{"formula": "amorphous InGaZnO4 (cooled at 270 K/ps)", "case": "In atom (bonded to 4 O; to 5 O without the defect; 2.51 Å from the defect) at an O vacancy (charge 0; the missing O was bonded to 1 In, 2 Ga and 1 Zn; nearest metals Ga at 1.5 Å, Zn at 1.7 Å, Ga at 2.4 Å, In at 2.5 Å and In at 3.5 Å)", "xc": "HSE06 on r²SCAN geometries", "remark": "such values missed their lab check, which had only other elements; a learned potential made the glass", "¹¹⁵In NMR quadrupolar coupling parameter C_Q [MHz]": 185}